Q: What does transition-state theory on r2SCAN+rVV10 give for the reaction SiHCl* → Si* + HCl(g) (elimination from an adsorbed fragment; the group's Cl leaves with one of its own H atoms) bridging the two atoms of one dimer (Ge and Ge) on otherwise clean 1 ML Ge/Si(001)-(2×1) (lateral cell area of 2.36 nm²) (remark: not checked against measurements; the products lie above the transition state)?
A: The log10 of the rate coefficient for crossing the barrier, in s⁻¹, at 400 °C is -3.0, the log10 of the rate coefficient for crossing the barrier, in s⁻¹, at 600 °C is 0.8, the log10 of the rate coefficient for crossing the barrier, in s⁻¹, at 800 °C is 3.2 and the log10 of the rate coefficient for crossing the barrier, in s⁻¹, at 1000 °C is 4.8.

Task: estimate the rev-vdW-DF2 result for the reaction cyclo[CCH(O)CH2CH2CCHCH2CH]* → cyclo[CCH(O)CH2CH2CCHCHCH]* + H* on Rh(211).
Answer: length of the breaking C-H bond in the transition state 1.21 Å, magnitude of the imaginary vibrational wavenumber at the saddle point, slab kept rigid 311 cm^-1, net Bader charge on the adsorbate in the activated complex -0.85 e and ZPE difference between transition state and initial state -0.11 eV

Task: estimate the r2SCAN+rVV10 result for a 6-atom In cluster on Ru(0001), with a full layer of H in fcc hollows (minimum-energy surface-parallel geometry).
Answer: minimum In–In distance within the cluster 3.16 Å, shortest distance to a surface H atom 2.16 Å, qB(cluster) 2.18 e, total Hirshfeld spin moment of the cluster 0.0 μ_B and metal–support adhesion energy of the whole cluster, with the free cluster held in its adsorbed shape (positive if bound) 8.50 eV

Q: What does r2SCAN on HSE06 geometries give for gold at an interstitial site in beta-Si3N4 (charge -2, spin 1/2, about Cs symmetry, nucleus: N with 3 Si at 1.69 to 1.82 Å, 1.82 Å from the atom with the most spin, mean of 2 alike) (remark: this charge is never the stable one; in a test radical the isotropic part was over 25% off the all-electron value)?
A: The ¹⁴N Fermi contact hyperfine constant is 28.3 MHz and the ¹⁴N anisotropic hyperfine constant b (A∥ = a + 2b) is 1.84 MHz.

Task: estimate the RPBE ΔSCF on r2SCAN+rVV10 geometries result for an O atom (bonded to C) of gaseous isocyanic acid (HNCO) (free molecule).
Answer: O 1s core ionization energy (vacuum-level reference, calibrated using one measured peak) 540.18 eV and ΔBE(O 1s) vs. gas-phase H2O (reference O bonded to 2 H) 0.28 eV

Q: What does HSE06-D3(BJ)//r2SCAN+rVV10 give for the reaction Mg(CH3CN)* + CH3CN(g) → Mg(CH3CN)2* at a top Mg atom (originally bonded to 5 Cl) on (10-14) facet of MgCl2 (A = 1.56 nm² per surface cell) (remark: not checked against measurements; a state may be metastable)?
A: The energy change on ligand uptake is -0.60 eV.

Q: What does RPBE at r2SCAN's lattice give for a zirconium-site vacancy paired with hydrogen at an interstitial site in monoclinic ZrO2 in P2_1/c (C1-symmetric defect with net charge -3) (remark: the structure may be metastable in r2SCAN)?
A: The H-O bond distance at the defect site is 0.995 Å and the H···O distance from the defect H atom to the nearest acceptor it points toward is 1.765 Å.

Task: estimate the DFT-LDA result for perovskite SrTiO3 with 1 Hf for Ti in 4 formula units ((111) film at 0% biaxial strain, space group P1, pseudocubic axes a ≤ b ≤ c, single domain at 0 K and fixed strain) (remark: the same calculation in r2SCAN+rVV10 missed its lab check; a very soft mode makes the permittivity uncertain normal to the film; for one orientation of the dopants; the cell is polar, so this may be a frozen ferroelectric's response; omits the quantum motion that keeps real SrTiO3 non-polar).
Answer: minimum eigenvalue of the total (electronic + ionic) dielectric tensor 59.6, middle eigenvalue of ε_static 180 and maximum principal static relative permittivity 267

Task: estimate the transition-state theory on optB88-vdW//r2SCAN+rVV10 result for the reaction Hf(NEtMe)4 → HfC12H32N4(H)* (in which the surface's O-H bond parts, with what it took from the surface in brackets; Hf(NEtMe)4 = tetrakis(ethylmethylamido)hafnium) at a full inhibitor layer of trimethoxy(propyl)silane (bound by Si(nPr)(OMe)3 + H* → SiC5H13O2* + CH4O; 2.5 per nm²) on amorphous HfO2 with 6.7 OH per nm² (1.19 nm² cell, gas at 10 Pa) (remark: not checked against measurements; an unconfirmed saddle; one patch of a glass that a learned potential made; other bonds change too; with estimated vibrations).
Answer: log10(k_−1/s⁻¹) for the reverse step at 250 °C 2.3

Task: estimate the LAK + Landauer transport result for Ni-decorated Σ3 (112)[1-10] coherent twin boundary of bcc Mo (occupying Mo lattice sites, 2.74 solutes per nm²) (remark: the same calculation in r2SCAN missed its lab check on pure metals' clean boundaries; may not be converged).
Answer: excess specific resistance relative to the clean boundary 0.119 fΩ m², resistance–area product (RA) 0.795 fΩ m², mean electron reflectivity 47.8 % and Landauer conductance per unit area 0.6014 ×10¹⁵ S/m²

Task: estimate the PBE0-D3(BJ) result for the gas-phase reaction Al(N(CH3)2)2(dmap) → Al(CH3N(CH3)CH2CH(CH2)O)(N(CH3)2) + HN(CH3)2 (dmap: 1-dimethylamino-2-propoxide) (remark: the same calculation in ωB97M-V missed its lab check on main-group barriers).
Answer: enthalpy barrier at 298 K for one step 205.4 kJ/mol and one-step entropy of activation (298 K, 1 bar) -20 J/(mol K)

Task: estimate the r2SCAN+rVV10 result for the reaction AlMe3 → AlMe2* + Me* (AlMe3 = trimethylaluminium) at a full inhibitor layer of aniline (bound by aniline → C6H6N* + ½ H2; 2.0 per nm²), less one molecule per cell, on clean (110) facet of W (slab cell with a surface area of 1.48 nm²) (remark: not checked against measurements).
Answer: transition-state energy relative to the separated reactants -2.05 eV, transition-state energy relative to the adsorbed state 0.14 eV and reaction energy from the separated reactants to the adsorbed products -2.75 eV

Q: What does rev-vdW-DF2 on r2SCAN+rVV10 geometries give for one Cl2 molecule in organosilicate glass (SiCOH) with CH2 as a quarter of its bridges (modelled as Si32C16O48H32) (at one cell's lowest site, centred 3.25 Å from the nearest atom of the undisturbed glass, closest contact Cl to O 2.90 Å) (remark: not checked against measurements; the glass is a bond-switching model; for the intact gas, which may also react with the glass)?
A: The solution energy E_sol (gas-phase reference, negative = bound) is -0.63 eV.

Task: estimate the rev-vdW-DF2//r2SCAN+rVV10 result for InMe3 adsorbed on bare InP(110) (coverage 0.68 per nm², reacted: split into InC2H6 (on In and P) and CH3 (on P), 1 In-C bond opened) (remark: the same calculation in r2SCAN+rVV10 missed its lab check; other products may be lower).
Answer: reactive adsorption energy from the gas (negative if exothermic) -1.74 eV

Task: estimate the r2SCAN meta-GGA result for substitutional vanadium in hcp Ti (remark: the same calculation in PBEsol missed its lab check).
Answer: triply degenerate eigenvalue of the elastic dipole tensor (> 0 for dilatation of the crystal) -1.5 eV

Task: estimate the scalar-relativistic r2SCAN result for an isolated pair of neutral Hg atoms (lowest electronic state found).
Answer: E(next) − E(lowest) for the electron configurations found at R = 1.5 Å 0.49 eV and E(next) − E(lowest) for the electron configurations found at R = 1.6 Å 0.26 eV

Q: What does r2SCAN+rVV10 give for zinc- and tantalum-codoped wurtzite AlN, with 25% and 12.5% of cation sites occupied, respectively (stress-free, single Al30Zn12Ta6N48 special quasirandom structure, collective polarization reversal through the hexagonal-BN-like intermediate)?
A: The V‡ per cation site is 21.17 Å³, the c/a ratio at the transition state is 1.294 and the computed E_gap (at the transition state) is 1.0 eV.

Q: What does HSE06 on r2SCAN geometries give for an In atom (bonded to 5 O; 2.57 Å from the defect) at an O vacancy holding one H (charge -1; as H on metal; the missing O was bonded to 3 In and 1 Ga; nearest metals Ga at 1.7 Å, In at 2.4 Å, In at 2.6 Å, In at 2.9 Å and In at 3.4 Å) in amorphous In-Ga-Zn oxide (In:Ga:Zn = 3:1:1) (remark: such values missed their lab check, which had only other elements; a learned potential made the glass; it may ionize in a larger cell; metals trap two of the electrons, and in HSE06 such forms are almost never as stable as charge +1; includes a lasting rearrangement of the glass)?
A: The C_Q (e²qQ/h) of ¹¹⁵In is 249 MHz.

Task: estimate the r2SCAN+rVV10 on rescaled rev-vdW-DF2 geometries result for Ni-terminated δ-Ni2Si(100) with P substituted for one Ni atom 3.8 Å below the surface (b < a < c setting, P relaxes off-site) (remark: the same calculation in rev-vdW-DF2 missed its lab check on pure metals; the clean slab may be magnetic).
Answer: incorporation energy of P in place of Ni (P supplied by gaseous PH3 minus 3/2 H2, removed atom added to the ferromagnetic Ni crystal) 0.63 eV

Q: What does HISS give for F at an interstitial site in amorphous InGaZnO4 formed by cooling at 270 K/ps (site of a threefold-coordinated fluoride anion at charge -1, F–In distances of 2.15, 2.16 and 2.55 Å, Fermi energy at the conduction band edge, with respect to ½F2) (remark: a learned potential made the glass; not checked against measurements; one site in one model)?
A: The formation energy in charge state -1 is -4.20 eV.

Q: What does scalar-relativistic r2SCAN give for a free pair of neutral calcium and rubidium atoms (lowest-lying state found, classical elastic scattering, repulsive part of the interaction, Ca initially at rest, vs. Rb lab kinetic energy) (remark: not checked against measurements)?
A: The stopping cross section due to elastic nuclear collisions at 313 eV is 613 eV Å², the stopping cross section due to elastic nuclear collisions at 940 eV is 1050 eV Å², the stopping cross section due to elastic nuclear collisions at 3133 eV is 1690 eV Å² and the stopping cross section due to elastic nuclear collisions at 9398 eV is 2430 eV Å².

Q: What does optB88-vdW on rev-vdW-DF2 geometries give for an ordered monolayer of the thiol C18H38S (R-SH → RS* + H*, R = octadecyl, H* on a surface anion) on clean (101) facet of anatase-phase TiO2 (remark: not checked against measurements; a small difference, which magnifies errors; at one density or more, not every molecule is bonded to the surface; at one density or more, protons moved, so the layer isn't quite the equation's product)?
A: The reaction energy ΔEr per molecule inserted into the monolayer (from 3.45 to 5.17 molecules/nm², negative if downhill) is -2.7 eV.

Q: What does r2SCAN+rVV10//rev-vdW-DF2 give for a CoSi2(331) slab in Fm-3m (outer planes as cut: Si/Si/Co/Si at depths of 0.0/0.6/0.9/1.2 Å) (remark: not checked against measurements)?
A: The surface energy γ (at mid-range chemical potentials) is 2.4 J/m^2.

Task: estimate the PBE0-D3(BJ) result for the gas-phase reaction Al(C2H5)2(hfac) → AlH(C2H5)(hfac) + C2H4 (hfac: hexafluoroacetylacetonate) (remark: not checked against measurements).
Answer: ΔrH(298 K) 138.6 kJ/mol and entropy of reaction at 298 K and 1 bar 159 J/(mol K)